[r2SCAN+rVV10] double perovskite Ba2MgTeO6 (111) (remark: may be polar): surface energy γ = 2.0 J/m^2
[r2SCAN meta-GGA] Sr5Rh14B10 in Fmmm, (115) surface: surface energy γ = 1.6 J/m^2
[r2SCAN meta-GGA] kravtsovite (PdAg2S), (310) surface plane: surface energy γ = 0.7 J/m^2
[r2SCAN meta-GGA] Ti2Ir6B (110) in Fm-3m, no. 225: surface energy γ = 2.8 J/m^2
[r2SCAN+U] KFeF4 (110) in Cmcm, no. 63: surface energy γ = 0.4 J/m^2
[DFT (PBEsol)] Ba3Zn2Ga (100) in C2/c, no. 15: surface energy γ = 0.6 J/m^2
[r2SCAN meta-GGA] beta-Zr (100): surface energy γ = 1.5 J/m^2 [expt.: Zr (α (hcp), P63/mmc): mean surface energy 1.9 J/m²]
[r2SCAN+rVV10] BiCuOS in P4/nmm, (103) surface (remark: may be polar): surface energy γ = 0.8 J/m^2
[r2SCAN meta-GGA] Zr4Co2In5 (100) in P2/m, no. 10: surface energy γ = 1.2 J/m^2
[rev-vdW-DF2] TaSe3 (20-1) in P21/m, no. 11: surface energy γ = 0.3 J/m^2
[r2SCAN meta-GGA] Sr24Hf5ZrO36 in P-3, (11-21) surface: surface energy γ = 1.0 J/m^2
[r2SCAN+rVV10] NaTi(CO3)(PO4) in P21, no. 4, (001) surface plane: surface energy γ = 0.3 J/m^2